Calculated properties

wurtzite ZnO (P63mc), Ni on Zn's site, charge +1, spin 3/2, about C3v symmetry, nucleus: O with 4 Zn at 1.95 to 1.98 Å, 4.96 Å from the atom with the most spin, mean of 6 alike; PBEsol on HSE06 geometries; ¹⁷O isotropic hyperfine coupling constant: -0.52 MHz; A_dip(¹⁷O) (A∥ = A_iso + 2A_dip): -0.59 MHz; oxygen-17 quadrupole coupling constant (QCC): -0.49 MHz; spin density integrated over the atom's Voronoi cell: 0.009 electrons
sapphire (alumina), Zr_Al, charge -1, spin 1, about C3 symmetry, nucleus: O with 4 Al at 1.86 to 2.00 Å, 3.27 Å from the atom with the most spin, mean of 3 alike; DD-PBE0 on HSE06 geometries; ¹⁷O isotropic hyperfine coupling constant: -1.90 MHz; A_dip(¹⁷O) (A∥ = A_iso + 2A_dip): -0.43 MHz; oxygen-17 quadrupole coupling constant (QCC): 2.12 MHz; spin density integrated over the atom's Voronoi cell: 0.009 electrons
monoclinic HfO2 (P21/c), Ti on Hf's site next to a vacancy of O, charge +1, spin 1/2, on the O site with 3 Hf at a mean 2.08 Å, about C1 symmetry, nucleus: O with 2 Hf at 2.00 to 2.10 Å and 1 Ti at 2.11 Å, 2.11 Å from the atom with the most spin; DD-PBE0 on HSE06 geometries; ¹⁷O isotropic hyperfine coupling constant: 3.67 MHz; A_dip(¹⁷O) (A∥ = A_iso + 2A_dip): -2.39 MHz; oxygen-17 quadrupole coupling constant (QCC): 1.99 MHz; spin density integrated over the atom's Voronoi cell: 0.017 electrons
quartz (silica) (P3_221), (F_i–C_O) defect complex, charge 0, spin 1/2, about C1 symmetry, nucleus: O with 2 Si at 1.61 to 1.62 Å, 2.74 Å from the atom with the most spin; HSE06; ¹⁷O isotropic hyperfine coupling constant: -9.27 MHz; A_dip(¹⁷O) (A∥ = A_iso + 2A_dip): -2.16 MHz; oxygen-17 quadrupole coupling constant (QCC): -5.15 MHz; EFG asymmetry (Vxx − Vyy)/Vzz: 0.20; spin density integrated over the atom's Voronoi cell: 0.013 electrons; local s-channel spin population (PAW-sphere projection): 0.001 electrons
baddeleyite (zirconia), As_O, charge +2, spin 1/2, on the O site with 3 Zr at a mean 2.09 Å, about C1 symmetry, nucleus: O with 1 As at 1.90 Å and 3 Zr at 2.21 to 2.24 Å, 1.9 Å from the atom with the most spin; HSE06 (remark: this charge is never the stable one); ¹⁷O isotropic hyperfine coupling constant: -18.7 MHz; A_dip(¹⁷O) (A∥ = A_iso + 2A_dip): -10.1 MHz; oxygen-17 quadrupole coupling constant (QCC): -4.64 MHz; EFG asymmetry (Vxx − Vyy)/Vzz: 0.17; spin density integrated over the atom's Voronoi cell: 0.059 electrons; local s-channel spin population (PAW-sphere projection): 0.002 electrons
rutile SnO2 (P42/mnm), Fe on Sn's site, charge 0, spin 2, about D2h symmetry, nucleus: O with 3 Sn at 2.05 to 2.07 Å, 4.69 Å from the atom with the most spin, mean of 2 alike; DD-PBE0 on HSE06 geometries; ¹⁷O isotropic hyperfine coupling constant: -1.81 MHz; A_dip(¹⁷O) (A∥ = A_iso + 2A_dip): -0.37 MHz; oxygen-17 quadrupole coupling constant (QCC): 6.51 MHz; spin density integrated over the atom's Voronoi cell: 0.008 electrons
cubic yttrium oxide (Ia-3), Va_O, charge +1, spin 1/2, about C1 symmetry, nucleus: O with 4 Y at 2.21 to 2.37 Å, 2.21 Å from the atom with the most spin; HSE06; ¹⁷O isotropic hyperfine coupling constant: -11.3 MHz; A_dip(¹⁷O) (A∥ = A_iso + 2A_dip): -3.04 MHz; oxygen-17 quadrupole coupling constant (QCC): 0.84 MHz; EFG asymmetry (Vxx − Vyy)/Vzz: 0.51; spin density integrated over the atom's Voronoi cell: 0.048 electrons; local s-channel spin population (PAW-sphere projection): 0.001 electrons
IGZO (P2/m), (Zn_Ga–Zn_Ga) defect complex, Ga and Zn ordered in rows, charge -1, spin 1/2, about Cs symmetry, nucleus: O with 3 Zn at 2.00 to 2.04 Å, with the most spin; r2SCAN on HSE06 geometries (remark: in a test radical the isotropic part was over 25% off the all-electron value); ¹⁷O isotropic hyperfine coupling constant: -88.0 MHz; A_dip(¹⁷O) (A∥ = A_iso + 2A_dip): -100 MHz
c-indium oxide, (N_O–N_O) defect complex, charge +1, spin 1/2, about C2 symmetry, nucleus: O with 4 In at 2.11 to 2.24 Å, 2.92 Å from the atom with the most spin, mean of 2 alike; DD-PBE0 on HSE06 geometries (remark: rough, as it's sensitive to the k-mesh); ¹⁷O isotropic hyperfine coupling constant: 2.05 MHz; A_dip(¹⁷O) (A∥ = A_iso + 2A_dip): -1.25 MHz
rutile titanium dioxide, (Va_Ti–Va_O) defect complex, charge -1, spin 1/2, about C1 symmetry, nucleus: O with 2 Ti at 1.98 to 2.01 Å, with the most spin; HSE06 (remark: this charge is never the stable one); ¹⁷O isotropic hyperfine coupling constant: -45.0 MHz; A_dip(¹⁷O) (A∥ = A_iso + 2A_dip): -127 MHz; oxygen-17 quadrupole coupling constant (QCC): -14.4 MHz; EFG asymmetry (Vxx − Vyy)/Vzz: 0.34; spin density integrated over the atom's Voronoi cell: 0.872 electrons; local s-channel spin population (PAW-sphere projection): 0.012 electrons
MgO (Fm-3m), vacancy of Mg, charge +2, spin 2, about D4h symmetry, nucleus: O with 5 Mg at 2.13 to 2.25 Å, with the most spin, mean of 4 alike; r2SCAN on HSE06 geometries (remark: HSE06, which gave the structure, may spread the hole too far; in a test radical the isotropic part was over 25% off the all-electron value); ¹⁷O isotropic hyperfine coupling constant: -19.5 MHz; A_dip(¹⁷O) (A∥ = A_iso + 2A_dip): -22.3 MHz
beta-gallium oxide, N_O, charge 0, spin 1/2, on the O site with 3 Ga at a mean 1.87 Å, about Cs symmetry, nucleus: O with 3 Ga at 1.84 to 1.95 Å, 2.95 Å from the atom with the most spin; DD-PBE0 on HSE06 geometries; ¹⁷O isotropic hyperfine coupling constant: -4.66 MHz; A_dip(¹⁷O) (A∥ = A_iso + 2A_dip): -4.19 MHz; oxygen-17 quadrupole coupling constant (QCC): 6.27 MHz; spin density integrated over the atom's Voronoi cell: 0.023 electrons
HfZrO4 (Pc), Ga on Hf's site, polar orthorhombic phase, Hf and Zr in alternate (001) planes, charge -2, spin 1/2, about C1 symmetry, nucleus: O with 1 Ga at 1.96 Å, 1 Hf at 2.07 Å and 1 Zr at 2.09 Å, 1.96 Å from the atom with the most spin; DD-PBE0 on HSE06 geometries (remark: this charge is never the stable one); ¹⁷O isotropic hyperfine coupling constant: -91.8 MHz; A_dip(¹⁷O) (A∥ = A_iso + 2A_dip): -9.47 MHz; spin density integrated over the atom's Voronoi cell: 0.067 electrons
Si2N2O (Cmc21), vacancy of O next to a vacancy of Si, charge -1, spin 1/2, about C1 symmetry, nucleus: O with 2 Si at 1.61 to 1.63 Å, 2.79 Å from the atom with the most spin; DD-PBE0 on HSE06 geometries; ¹⁷O isotropic hyperfine coupling constant: 3.08 MHz; A_dip(¹⁷O) (A∥ = A_iso + 2A_dip): -0.26 MHz; oxygen-17 quadrupole coupling constant (QCC): -5.50 MHz; spin density integrated over the atom's Voronoi cell: -0.001 electrons